1. GeSi2O6 (C222), -1.6% biaxial strain in the (001) plane: PET-MAD-S 1.6 (machine-learned potential) strain-induced change in total energy 2.821 meV atom⁻¹, half-trace of the in-plane stress tensor (compression negative) -1.927 GPa